DD-PBE0 on HSE06 geometries run on monoclinic HfO2, Os-on-Hf substitution (OsHf), charge +3, spin 1/2, about C1 symmetry, nucleus: Os with 7 O at 1.83 to 2.16 Å, part of the defect and with the most spin finished: net spin on the atom (in its Voronoi cell) = 0.657 electrons